{"compound": "H2S on an otherwise clean Ru(10-10) surface", "system": "associative (non-dissociative) adsorption at 1.09 nm⁻²", "method": "r2SCAN+rVV10", "remark": "this method missed its lab check; at best metastable, as a reacted form is lower in r2SCAN+rVV10", "ΔE_ads (negative means binding) [eV]": -1.63}
{"compound": "bare Ag(111)", "system": "ordered monolayer of the thiol C18H38S (R-SH → RS* + ½ H2, R = octadecyl)", "method": "r2SCAN+rVV10 on rev-vdW-DF2 geometries", "remark": "this kind of calculation missed its lab check; without the metal adatoms that real thiolates bind", "packing density with the lowest energy per molecule among 3.97, 4.63 and 5.56 [molecules/nm²]": 3.97}